First-principles data

r2SCAN run on W22N23 (No. 65) finished: net magnetization = 0.00 μ_B/atom
rev-vdW-DF2 run on ScTe2 (P-3m1) finished: net magnetization = 0.00 μ_B/atom
r2SCAN run on CaPtSiO5 (No. 2) finished: net magnetization = 0.00 μ_B/atom
r2SCAN run on Nd3CuO6 (No. 12) (remark: 4f moments left out) finished: net magnetization = 0.00 μ_B/atom
r2SCAN run on PtInSn (P4/nmm) finished: net magnetization = 0.00 μ_B/atom
HSE06 run on Zn2TiON2 (No. 186) finished: net magnetization = 0.00 μ_B/atom
r2SCANh run on Hf3N4 (Fd-3m) finished: net magnetization = 0.00 μ_B/atom
r2SCAN run on Ba2GaVN4 (No. 36) finished: net magnetization = 0.00 μ_B/atom